DFT (LDA) gives Cd<sub>3</sub>Ce (space group I4/mmm) a density of states within about 0.4 eV of the Fermi level of 2.475 states/eV per atom, a spin polarisation near the Fermi level of 54.60 % and a largest spin moment on one atom of 0.706 μB.

DFT (r2SCAN) predicts that Cu<sub>4</sub>Ag<sub>5</sub> (space group I4/mmm) has a density of states within about 0.4 eV of the Fermi level of 0.292 states/eV per atom.

DFT-PBEsol predicts that Ba2Ag4SnGe3 (space group Amm2) has a density of states within about 0.4 eV of the Fermi level of 0.372 states/eV per atom, a shear modulus (Hill average) of 33.34 GPa, a Young's modulus (Hill average) of 85.57 GPa, a highest zone-centre vibration of the computed cell of 209.1 cm⁻¹, an energy of mixing from BaAg2Sn2 and BaAg2Ge2 in the I4/mmm structure of -0.951 meV/atom and a Poisson's ratio (Hill average) of 0.283.

r²SCAN+SOC gives a Ta-on-Bi substitution (Ta<sub>Bi</sub>) in anti-ThCr2Si2-type BiLa<sub>2</sub>O<sub>2</sub> (1/5 substitution) a density of states within about 0.4 eV of the Fermi level of 0.350 states/eV per atom.

DFT (LDA) predicts that a neutral Zr vacancy in MgZrGa6 (space group P4/mmm) (32-atom cell) has a density of states within about 0.4 eV of the Fermi level of 0.398 states/eV per atom.

mBEEF gives Al<sub>4</sub>CuNi<sub>2</sub>Pt (space group P4mm) a density of states within about 0.4 eV of the Fermi level of 0.330 states/eV per atom.

DFT-PBEsol gives a neutral vacant Al site (Va<sub>Al</sub>) in AlZnBaSi<sub>2</sub> (space group I-4m2) (25-atom supercell) a density of states within about 0.4 eV of the Fermi level of 0.341 states/eV per atom.

OFR2 gives a neutral Sc vacancy in Sc3Cu4Sn2 (space group P31m) (27-atom cell) a density of states within about 0.4 eV of the Fermi level of 0.601 states/eV per atom.

r²SCAN-L predicts that Ta5Ni (space group Cmmm) has a density of states within about 0.4 eV of the Fermi level of 1.072 states/eV per atom.

DFT-PBEsol gives Sn3Ge3Si5C (space group Cm) a density of states within about 0.4 eV of the Fermi level of 0.129 states/eV per atom and an energy of mixing from Sn6Si5C and Ge6Si5C in the Cm structure of 0.587 meV/atom.

DFT-PBEsol predicts that a neutral Hf-on-Nb antisite in Hf2Nb2CN3 (space group P4/mmm) (32-atom cell) has a density of states within about 0.4 eV of the Fermi level of 0.376 states/eV per atom.

rMS-RPBEl gives Ca substituting for Hf (4-fold site) in Hf3Ge2 (space group P4/mbm) (1 in 18) a density of states within about 0.4 eV of the Fermi level of 0.619 states/eV per atom.

DFT (r2SCAN) predicts that MnAgSe<sub>2</sub> (space group R3m) (remark: not the ground state) has a density of states within about 0.4 eV of the Fermi level of 0.357 states/eV per atom, a spin polarisation near the Fermi level of 97.12 % and a largest spin moment on one atom of 4.089 μB.

hybrid DFT (HSE06) gives a Bi-on-Ti substitution (Bi<sub>Ti</sub>) (site 1 of 2) in γ-Ti<sub>3</sub>O<sub>5</sub> (1/12 substitution) (remark: doubtful: the run may have ended in a false, metastable or unconverged electronic or spin state) a density of states within about 0.4 eV of the Fermi level of 0.219 states/eV per atom.

TASK gives a La-on-Sr substitution (La<sub>Sr</sub>) (8-fold site) in In<sub>3</sub>Sr<sub>5</sub> (space group Fmmm) (1/20 substitution) a density of states within about 0.4 eV of the Fermi level of 0.807 states/eV per atom.

DFT-PBEsol gives an As-on-Sn substitution (As<sub>Sn</sub>) in SnGaMg<sub>6</sub> (space group P4/mmm) (1/8 substitution) a density of states within about 0.4 eV of the Fermi level of 0.368 states/eV per atom.